compound & space group & method & result \\
\hline
cesium lead chloride (Cs$_{6}$PbCl$_{8}$) & R$\bar{3}$, no. 148 & r²SCAN+rVV10 & NN Pb–Cl separation 2.90 Å; NN Cs–Cl separation 3.44 Å \\
Ca12Cu5In & Immm & DFT (r2SCAN) & minimum Cu–Cu interatomic distance 2.43 Å; NN Ca–Cu separation 2.98 Å; NN Ca–In separation 3.48 Å \\
Ag$_{13}$In$_{5}$ intermetallic & Pm, no. 6 & DFT (r2SCAN) & minimum Ag–Ag interatomic distance 2.76 Å; NN Ag–In separation 2.81 Å \\
Ni4AuZn5 & P4/mmm & DFT (r2SCAN) & NN Ni–Zn separation 2.48 Å; minimum Au–Au interatomic distance 2.73 Å \\